Computed values

PBEsol run on rhombohedral Sc₄Fe₂NiBe [R-3m, rhombohedral] finished: volume = 15 Å³ per atom